Simulation summary

Calculations on the reaction Ti(CH3CH(CH3)O)(CH3C(CH3)O)* → Ti(CH3CH(CH3)O)* + CH3C(CH3)O* on Si/Ti-terminated C54-TiSi2(131) (axes a < b < c) with rev-vdW-DF2 (remark: this method missed its lab check; the saddle has no imaginary mode on a rigid slab; the barrier may be too low, as DFT didn't follow the whole path) yield an activation energy (Ea) relative to the adsorbed reactant state of 1.92 eV.

With rev-vdW-DF2, we obtain for the reaction Ru(acac)* → Ru(CH3C(O)CHC(CH2)O)* + H* on Ru(10-11) (acac: acetylacetonate) (remark: this method missed its lab check; close to its periodic image, so may depend on the cell's size; the barrier may be too low, as DFT didn't follow the whole path) an activation energy (Ea) relative to the adsorbed reactant state of 0.33 eV.